| formula | space group | system | method | remark | result |
|---|---|---|---|---|---|
| hydroxylated α-Al2O3(0001), with 15.3 bridging OH per nm² | - | band of the bend of OH bonded to two Al (the highest in wavenumber of 4 such; one mode per cell) at the reacting site after the step O-H* + MoOCl4 → O-MoOCl3* + HCl, 1.4 nm² cell | PBEsol | not checked against measurements; the product may have lower forms; rough, from few k-points | IIR per cell (in-plane, x + y) 320 km/mol |
| aqueous-phase scission of the germanium–silicon bond in GeH(GeH3)2-SiH3 (a molecular model for SiGe) by the F⁻ ion | - | 3 further explicit waters, etchant at 1 mol/L, direct path with no adduct | PBE0-D3(BJ)/SMD//B3LYP-D4 | this method missed its lab check; no saddle was found, so a constrained structure stands in for it | TS1 Gibbs energy minus the sum of the isolated reactant Gibbs energies (Ge-F formation, Ge-Si scission, T = 25 °C) 178.6 kJ/mol; G_rel(TS2) at 25 °C (Ge–O bond making, isolated reactants = 0) 181.1 kJ/mol |
| the gas-phase dissociation OsH2⁺ → OsH⁺ + H | - | - | ωB97M-V//ωB97X-D3(BJ) | not checked against measurements | ΔE of dissociation at 0 K 2.73 eV |
| CO2 adsorbed on the Ru(10-15) surface | - | - | optB88-vdW//rev-vdW-DF2 | the same calculation in rev-vdW-DF2 missed its lab check | adsorption energy E_ads (negative = bound) -1.13 eV; ΔE_form with H2O, CH4 and H2 gases as the energy reference 0.74 eV |
| aqueous half-reaction [Sn(C6H4O2)(OH)2(H2O)2] + 2 H⁺ + 2 e⁻ ⇌ [Sn(C6H4O2)(H2O)2] + 2 H2O | - | ligand, in any protonation state: catecholate | DLPNO-CCSD(T)/CBS//B3LYP-D4 plus ωB97M-V/SMD solvation with no outer waters | the same calculation in ωB97M-V/SMD missed its lab check; the method's mean absolute error on like measurements is 0.29 V | E°_red (vs. SHE) 0.28 V |
| indium gallium zinc oxide | P2/m | N interstitial, with its cations ordered, in its lowest form at each charge | r²SCAN | the supercell may bias an open shell's anisotropy; not checked against measurements | minimum principal component of the elastic dipole tensor for q = 0 (positive = expansive) 8.4 eV; intermediate eigenvalue of the elastic dipole tensor in charge state 0 (positive for lattice expansion) 8.5 eV; elastic dipole tensor, max. principal value (q = 0, > 0 for expansion) 20.1 eV |
| Hf0.5Zr0.5O2:Sc (Pca2₁, 6.25% cation-site substitution, 1.56% of O sites vacant for charge balance) | - | (111) film at +2% biaxial strain, one quasi-random Hf15Zr15Sc2O63 cell, uniform polarization reversal through the tetragonal structure | HSE06 on r2SCAN+rVV10 geometries | - | calculated energy band gap (at the transition state) 5.4 eV |
| isolated system of one neutral oxygen atom and one neutral krypton atom | - | lowest electronic state found, the interaction energy over the bare nuclei's repulsion | scalar-relativistic r2SCAN | not checked against measurements | Coulomb screening factor for atoms 1.6 Å apart 0.000692; Coulomb screening factor for atoms 1.8 Å apart 0.000523; Coulomb screening factor for atoms 2 Å apart 0.000487; Coulomb screening factor for atoms 2.2 Å apart 0.000223; Coulomb screening factor for atoms 2.4 Å apart 8.66e-05; Coulomb screening factor for atoms 2.6 Å apart 2.16e-05 |
| clean W(110) | - | Cl atom (bonded to Mo, and to W of the surface; one of 2 alike) of intact adsorbed MoCl5, coverage 0.88 per nm² | PBEsol ΔSCF on r2SCAN+rVV10 geometries | its lab check passed, but had no case like this; may be in another magnetic state; at best metastable, as a reacted form is lower | Fermi-referenced Cl 2p3/2 XPS binding energy calibrated to a single measured peak 198.75 eV |
| HCHO/TiSi2(021) adsorption system (C49 phase, Si outermost layer, axes ordered a < c < b) | - | - | rev-vdW-DF2 | the surface itself rearranges | nearest-neighbour C_ads–Si_surf distance 1.93 Å; nearest-neighbour O_ads–Ti_surf distance 2.11 Å; C-H bond length of the adsorbed species 1.10 Å; C-O bond length of the adsorbed species 1.44 Å |
| the reaction Al(Cp)* → Al* + (Cp)* on Al/Co-terminated CoAl(110) | - | - | harmonic transition-state theory on rev-vdW-DF2 | this method missed its lab check on barriers | log10 of the forward rate coefficient in s⁻¹ at 200 °C 2.4; log10 of the forward rate coefficient in s⁻¹ at 300 °C 4.1; log10 of the forward rate coefficient in s⁻¹ at 400 °C 5.3; log10 of the reverse rate constant in s⁻¹ at 300 °C, per site at unit coverages 8.1; log10 of the reactive sticking probability at 300 °C 0.0 |
| amorphous InZnO_x (In/Zn = 1/1) | - | O atom (bonded to 3 In and 1 Zn; 2.88 Å from the defect) at interstitial H (charge -1; as H on metal; nearest metals In at 1.8 Å, Zn at 2.3 Å, Zn at 2.6 Å, Zn at 2.7 Å and In at 3.2 Å) | r²SCAN | not checked against measurements; a learned potential made the glass; usually not the lowest form at this charge; without the cell's charged background, about 0.2 eV higher per unit of positive charge; with the core hole its sign may differ | O 1s binding energy shift in the initial-state approximation, relative to the O mean in the pristine film -0.20 eV; initial-state oxygen 1s core-electron binding energy minus that of the same atom without the defect -0.06 eV |
| reactant complex of the gas-phase ligand exchange Nb((CH3)3CN)(N(CH3)2)3 + BH3 → NbH((CH3)3CN)(N(CH3)2)2 + BH2N(CH3)2 | - | singlet | PW6B95-D3(BJ)//ωB97X-D3(BJ) | not checked against measurements | enthalpy change from the free reactants at 298 K -165.4 kJ/mol |
| Al(CH3CH(CH2)CH3)(acac)_ads → Al(CH3CH(CH2)CH3)_ads + acac_ads on an IrAl(110) slab with a mixed Al/Ir surface layer | - | acac: acetylacetonate | harmonic transition-state theory on RPBE//rev-vdW-DF2 | the saddle has no imaginary mode on a rigid slab; the surface itself rearranges | log10 of the forward rate coefficient in s⁻¹ at 200 °C -0.1; log10 of the forward rate coefficient in s⁻¹ at 300 °C 2.2; log10 of the forward rate coefficient in s⁻¹ at 400 °C 3.8; log10 of the reverse rate constant in s⁻¹ at 300 °C, per site at unit coverages 5.5 |
| β-Si3N4(0001) (NH2: 6.0 nm⁻², NH: 6.0 nm⁻²) | - | etch step (*N)2(*NH)Si(CF3) + HCl(g) → (*N)2(*NH)SiCl + CHF3(g) (HCl replacing CF3), 1.50 nm² cell | transition-state theory on RPBE//r2SCAN+rVV10 | r2SCAN+rVV10 missed its lab check on barriers | decadic logarithm of the barrier-crossing frequency per vacant site in s⁻¹ from the gas at 1 Torr and 25 °C -34.5; decadic logarithm of the barrier-crossing frequency per vacant site in s⁻¹ from the gas at 1 Torr and 250 °C -18.3; decadic logarithm of the barrier-crossing frequency per vacant site in s⁻¹ from the gas at 1 Torr and 600 °C -9.6 |
| alpha-germanium | - | substitutional N dopant, net spin 0 μB at charge +1 and 1 μB at charge 0 | HSE06 | such values missed their lab check | PL band width W(0 K) for electron capture by the +1 state 0.06 eV; PL band width W(0 K) for hole capture by the 0 state 0.06 eV |